{"formula": "Li3CuS4", "sg": "I-42m", "xc": "r2SCANh", "volume [Å³ per atom]": 20}